DFT results

Task: estimate the rev-vdW-DF2 result for Br adatom on Si-terminated NbSi2(10-12) at an Br precoverage of 6.5 nm⁻² (1.53 nm² cell) (remark: the surface itself rearranges).
Answer: shortest Br–Si bond length between adsorbate and surface 2.54 Å and shortest Br–Nb bond length between adsorbate and surface 2.73 Å